## Co1 Fe1 Si4 in R-3m, No. 166
GGA-PBEsol results
density of states within about 0.2 eV of the Fermi level: 0.582 states/eV per atom

## platinum(001) surface in Fm-3m, No. 225, 17.9 Å thick
WC results
density of states within about 0.2 eV of the Fermi level: 1.931 states/eV per atom

## Cu2 Ni1(001) surface in I4/mmm, No. 139, 10.6 Å thick
PW91 results
remark: doubtful
density of states within about 0.2 eV of the Fermi level: 0.736 states/eV per atom

## ThCr2Si2-type YIr2Si2(100) surface, 6.0 Å thick
r²SCAN results
remark: doubtful
density of states within about 0.2 eV of the Fermi level: 0.506 states/eV per atom

## Pb1 Ti3, (0001) film, with a thickness of about 10 Å
LDA results
remark: doubtful: a missing or small moment may come from starting with too little spin, or none
density of states within about 0.2 eV of the Fermi level: 1.560 states/eV per atom

## O5 Ti4 in I4/m, No. 87
GGA-PBE results
density of states within about 0.2 eV of the Fermi level: 0.448 states/eV per atom

## C2 Si1 W1(11-20) surface in R3m, No. 160, 7.8 Å thick
GGA-PBE results
density of states within about 0.2 eV of the Fermi level: 0.414 states/eV per atom

## C1 Hf1 N1 Zr1(100) surface in Pmn2_1, No. 31, 8.1 Å thick
r²SCAN+D3(BJ) results
density of states within about 0.2 eV of the Fermi level: 0.434 states/eV per atom